Compound & Symmetry & Theory & Result \\
\hline
AgCaIn2 & Cmcm & r²SCAN & electric field gradient V_zz at Ca 1.25 ×10²¹ V/m²; η of the EFG at Ca 0.48; magnitude of C_Q(Ca) 1.23 MHz; highest nuclear quadrupole resonance frequency of calcium 0.258 MHz; electric field gradient V_zz at Ag -2.88 ×10²¹ V/m²; η of the EFG at Ag 0.43 \\
Ge4PtRh & C2/c & r²SCAN & Ge 4p electron count per atom (filled states) 2.5; occupied Ge 4p band centre relative to E_F -3.53 eV \\